Simulation summary

At the r2SCAN level, Fr2RbGdF6 [Fm-3m] shows a field gradient Vzz (Fr) of 0.00 ×10²¹ V/m², a field gradient Vzz (Rb) of 0.00 ×10²¹ V/m², a field gradient Vzz (Gd) of 0.00 ×10²¹ V/m², a field gradient Vzz (F) of -0.41 ×10²¹ V/m² and a field gradient's asymmetry (F) of 0.00.
According to r2SCAN, orthorhombic Ni2PdPt [Pmmm] has a plasma frequency of 6.35 eV, a rms Fermi velocity of 4.01 ×10⁵ m/s, a resistivity times mean free path of 6.30 ×10⁻¹⁶ Ω m², a lowest plasma frequency of 5.95 eV, a highest plasma frequency of 6.75 eV and a resistivity times mean free path along best axis of 5.53 ×10⁻¹⁶ Ω m².
According to r2SCAN, orthorhombic Cu5Mg [Cmmm] has a volume of 12.4 Å³/atom.
According to r2SCAN, Pt8B2P [C2/m] has an elastic constant (C11) of 268 GPa, an elastic constant (C12) of 170 GPa, an elastic constant (C13) of 178 GPa, an elastic constant (C22) of 254 GPa, an elastic constant (C23) of 171 GPa and an elastic constant (C33) of 232 GPa.
At the r2SCAN level, tetragonal Ca2Cu3Ga4Ru [P-4m2] shows a states at the Fermi level of 0.37 per eV per atom.
According to r2SCAN, La2YPt9 [R-3m] has a computed band gap with spin-orbit coupling of 0.00 eV.
According to HSE06, orthorhombic GePt2Sn [Pmmn] has a computed band gap of 0.00 eV.
At the r2SCAN level, rhombohedral IrMn3Zr2 [R-3m] shows a states at the Fermi level of 0.80 per eV per atom.
At the HSE06 level, triclinic C17H13AgClN3O4S [P-1] shows a computed band gap of 2.74 eV.
At the r2SCAN level, orthorhombic Au5Pd6Zn [Cmmm] shows a volume of 15.9 Å³/atom.
At the r²SCAN+rVV10 shifted to the HSE06 gap level, cubic AgBa2Bi [Fm-3m] shows a direct absorption at 589 nm of 27 per μm and an efficiency of an ideal solar cell 0.5 μm thick by direct absorption of 3.7 %.
At the r²SCAN+rVV10 level, C16H32Cl2Ga2N2O2 [P-1] shows a formation energy of -0.28 eV/atom.